HfW2S3Se3, sheet, +1.5% biaxial strain in its plane
functional: r2SCAN meta-GGA
energy relative to the unstrained cell: 6.622 meV/atom
mean in-plane stress, positive in tension: 2.112 N/m

Cu4Na2S3 [C2/m, monoclinic], -2.4% equibiaxial strain in (010)
functional: r2SCAN meta-GGA
energy relative to the unstrained cell: 6.045 meV/atom
mean in-plane stress, positive in tension: -2.604 GPa